DFT results

Task: estimate the PBEsol result for tetragonal Mg2Ti2Ir2InAl (P-4m2) ((001) plane strained biaxially by -1%).
Answer: harmonic mean of the directional hole effective masses 0.686 m₀, median optical transition energy 2.357 eV, strain energy 1.292 meV atom⁻¹ and average in-plane stress (tensile positive) -1.256 GPa

Task: estimate the LDA result for tetragonal carbon diselenide (CSe2) (P4_2/mnm) (remark: doubtful).
Answer: harmonic mean of the directional hole effective masses 1.881 m₀

Q: What does GLLB-SC give for ilmenite-type calcium tin oxide (remark: doubtful)?
A: The harmonic mean of the directional hole effective masses is 2.714 m₀.

Q: What does rVV10 give for monoclinic C10H8N2S2 (P2_1/c)?
A: The harmonic mean of the directional hole effective masses is 1.239 m₀.

Task: estimate the mBJ result for rhombohedral Mg2ScBiO6 (R3) (remark: doubtful).
Answer: harmonic mean of the directional hole effective masses 3.131 m₀

Task: estimate the PBEsol result for rock-salt rubidium fluoride (Fm-3m) (+2% [001] uniaxial strain, lateral dimensions fixed) (remark: doubtful).
Answer: harmonic mean of the directional hole effective masses 2.774 m₀

Q: What does optPBE-vdW give for C4Cl6Ge2O4Ru (P21/c) (at 2 GPa) (remark: doubtful)?
A: The harmonic mean of the directional hole effective masses is 3.524 m₀.

Task: estimate the r2SCAN+rVV10 result for orthorhombic Ga4AlP2As3 (Imm2) ((010) plane strained biaxially by +2.4%).
Answer: harmonic mean of the directional hole effective masses 0.188 m₀, median optical transition energy 4.520 eV, strain energy 13.16 meV atom⁻¹ and average in-plane stress (tensile positive) 3.984 GPa

Q: What does r2SCAN+D3(BJ) give for C17H15NO4 (P1) (-1% biaxial strain in the (001) plane) (remark: doubtful)?
A: The harmonic mean of the directional hole effective masses is 5.382 m₀.

Task: estimate the mBJ result for orthorhombic BiSbOSe2 (Cmc2_1).
Answer: harmonic mean of the directional hole effective masses 0.530 m₀

Task: estimate the TASK result for KCuBi2O2Se2 (P-4m2) (on the lattice of AgCuBi2O2Se2).
Answer: harmonic mean of the directional hole effective masses 0.761 m₀

Q: What does PBEsol give for rhombohedral B5PAs3Sb (R3m) ((0001) plane strained biaxially by -0.5%)?
A: The harmonic mean of the directional hole effective masses is 0.295 m₀, the strain energy is 0.805 meV atom⁻¹ and the average in-plane stress (tensile positive) is -1.783 GPa.

Task: estimate the r²SCAN result for monoclinic Cs6RbKAg4P4 (Cm).
Answer: harmonic mean of the directional hole effective masses 1.433 m₀

Q: What does mBJ give for monoclinic trimagnesium diarsenide (Mg3As2) (C2/m)?
A: The harmonic mean of the directional hole effective masses is 0.434 m₀.

Q: What does r²SCAN give for triclinic CsRbP2O5 (P1) (remark: doubtful)?
A: The harmonic mean of the directional hole effective masses is 5.829 m₀.

Task: estimate the LAK result for Rb2SrSn2Te4 (C2/m) (remark: doubtful).
Answer: harmonic mean of the directional hole effective masses 0.571 m₀

Q: What does SCAN give for tetragonal MgLi2SiS4 (I-42m)?
A: The harmonic mean of the directional hole effective masses is 1.440 m₀.

Q: What does MS1 give for PbMg2ZnTe4 (Pmm2) (remark: doubtful)?
A: The harmonic mean of the directional hole effective masses is 0.514 m₀.

Task: estimate the PBEsol result for monoclinic Sr4MgZnSb4 (Cm) ((001) plane strained biaxially by +0.75%).
Answer: harmonic mean of the directional hole effective masses 0.385 m₀, strain energy 0.674 meV atom⁻¹ and average in-plane stress (tensile positive) 0.457 GPa

Q: What does r²SCAN give for cubic Sc2Hg3Sb4 (P-43m)?
A: The harmonic mean of the directional hole effective masses is 0.137 m₀.

Task: estimate the PBEsol result for triclinic Mg4Sn3GeAs8 (P1) (ε_[001] = +2%, uniaxial).
Answer: harmonic mean of the directional hole effective masses 0.159 m₀, strain energy 1.733 meV atom⁻¹ and uniaxial stress (+ tensile, − compressive) 1.071 GPa

Q: What does vdW-DF2 give for rhombohedral Ag6AsPS6 (R3)?
A: The harmonic mean of the directional hole effective masses is 0.800 m₀.

Task: estimate the rSCAN result for cubic KBaP (F-43m) ((110) plane strained biaxially by +1.2%) (remark: doubtful).
Answer: harmonic mean of the directional hole effective masses 1.381 m₀

Q: What does rSCAN give for t-zirconium oxide (+0.75% [100]/[001] shear strain) (remark: doubtful)?
A: The harmonic mean of the directional hole effective masses is 1.535 m₀.

Q: What does r²SCAN give for orthorhombic In3GaAl2Sb6 (C222)?
A: The harmonic mean of the directional hole effective masses is 0.093 m₀.

Q: What does BLYP give for trigonal RbFeO6I (P312) (remark: doubtful: the gap is so narrow that the bands may be inverted)?
A: The harmonic mean of the directional hole effective masses is 2.141 m₀.

Task: estimate the LAK result for A-type lanthanum(III) oxide (ε_[11-20] = +1%, uniaxial) (remark: doubtful).
Answer: harmonic mean of the directional hole effective masses 2.137 m₀

Q: What does MVS give for PF3 (P63) (at 4 GPa) (remark: doubtful)?
A: The harmonic mean of the directional hole effective masses is 6.665 m₀.

Q: What does PBEsol+D3(BJ) give for CuC2N3 (Cmcm) (remark: doubtful)?
A: The harmonic mean of the directional hole effective masses is 0.943 m₀.

Q: What does rVV10 give for monoclinic GeCl3F3Si (C2/m) (under 4 GPa pressure)?
A: The harmonic mean of the directional hole effective masses is 1.271 m₀.

Q: What does r²SCAN give for monoclinic MgAgAlSe3 (Cm) (ε_[010] = -1%, uniaxial)?
A: The harmonic mean of the directional hole effective masses is 0.943 m₀, the strain energy is 0.448 meV atom⁻¹ and the uniaxial stress (+ tensile, − compressive) is -0.564 GPa.

Task: estimate the r2SCAN+rVV10 result for rhombohedral GeBi2Te4 (R-3m) (ε_[11-20] = -1.2%, uniaxial).
Answer: harmonic mean of the directional hole effective masses 0.167 m₀, strain energy 0.891 meV atom⁻¹ and uniaxial stress (+ tensile, − compressive) -0.723 GPa